Calculated properties

At the r2SCAN level, SrMg2CuIn [I4mm] shows a D(E) averaged from about 0.4 eV below to about 0.4 eV above E$_F$ of 0.573 states/eV per atom.
According to PBEsol, Hf$_4$RuRh$_3$ [Amm2] has a D(E) averaged from about 0.4 eV below to about 0.4 eV above E$_F$ of 0.452 states/eV per atom.
At the rSCAN level, Li$_2$Cd$_2$Ag [P4/m] (superlattice with 1/1 periodicity) shows a D(E) averaged from about 0.4 eV below to about 0.4 eV above E$_F$ of 0.300 states/eV per atom.
According to r2SCAN, WGe2 [I4/mmm] has a D(E) averaged from about 0.4 eV below to about 0.4 eV above E$_F$ of 0.227 states/eV per atom.
At the PBEsol level, AgCu$_3$Au$_3$In [P3m1] (superlattice with 2/2 periodicity) (remark: doubtful: the k-mesh, or the interpolation on it, may be too coarse) shows a D(E) averaged from about 0.4 eV below to about 0.4 eV above E$_F$ of 0.290 states/eV per atom.
At the LDA level, Co4Ag2AlSn [P4/mmm] (2 + 2 superlattice) shows a D(E) averaged from about 0.4 eV below to about 0.4 eV above E$_F$ of 1.021 states/eV per atom, a degree of spin polarisation around E$_F$ of -39.43 %, a highest spin moment of any atom of 0.766 Bohr magnetons, a magnetocrystalline anisotropy energy (positive for an easy axis) of -0.021 meV/atom, an E$_{MCA}$/V (easy axis positive) of -0.268 MJ/m³ and an orbital moment m$_{orb}$ of the most strongly magnetic element of 0.041 Bohr magnetons.
At the rSCAN level, Ta$_6$AlGa [Amm2] (superlattice with 1/1 periodicity) shows a D(E) averaged from about 0.4 eV below to about 0.4 eV above E$_F$ of 0.521 states/eV per atom.
At the rev-vdW-DF2 level, Fe$_2$CuCo$_2$NiGa$_2$ [P$\bar{4}$m2] shows a D(E) averaged from about 0.4 eV below to about 0.4 eV above E$_F$ of 0.746 states/eV per atom, a degree of spin polarisation around E$_F$ of -44.13 % and a highest spin moment of any atom of 2.469 Bohr magnetons.
According to PBEsol, Nb$_2$Cu [I4/mcm] has a D(E) averaged from about 0.4 eV below to about 0.4 eV above E$_F$ of 0.991 states/eV per atom.
According to r2SCAN, Zr$_6$Si$_2$BC [C2/m] (superlattice with 1/1 periodicity) has a D(E) averaged from about 0.4 eV below to about 0.4 eV above E$_F$ of 0.639 states/eV per atom.
At the TASK level, InGaBiAs [Pmm2] (3 + 3 superlattice) shows a D(E) averaged from about 0.4 eV below to about 0.4 eV above E$_F$ of 0.052 states/eV per atom.
At the rVV10 level, NbMoB4 [P6/mmm] (2 + 2 superlattice) shows a D(E) averaged from about 0.4 eV below to about 0.4 eV above E$_F$ of 0.432 states/eV per atom.
At the LDA level, Ti$_3$Sn [Pmmn] shows a D(E) averaged from about 0.4 eV below to about 0.4 eV above E$_F$ of 1.165 states/eV per atom.
According to LDA, HfTiAg$_2$ [P2$_1$/m] (superlattice with 4/4 periodicity) has a D(E) averaged from about 0.4 eV below to about 0.4 eV above E$_F$ of 0.600 states/eV per atom.
According to PBEsol, MnCoRu$_4$Sb$_2$ [P4/mmm] (superlattice with 1/1 periodicity) has a D(E) averaged from about 0.4 eV below to about 0.4 eV above E$_F$ of 0.998 states/eV per atom, a degree of spin polarisation around E$_F$ of -5.76 % and a highest spin moment of any atom of 3.321 Bohr magnetons.
According to PBEsol, hexagonal NbB$_2$ has a D(E) averaged from about 0.4 eV below to about 0.4 eV above E$_F$ of 0.336 states/eV per atom, a G$_H$ of 216.8 GPa, a Hill-averaged Young's modulus of 524.9 GPa, a single-crystal elastic constant C11 of 615.4 GPa, a single-crystal elastic constant C12 of 124.6 GPa and a single-crystal elastic constant C13 of 196.6 GPa. Measurements on it find a Young's modulus of 630 GPa.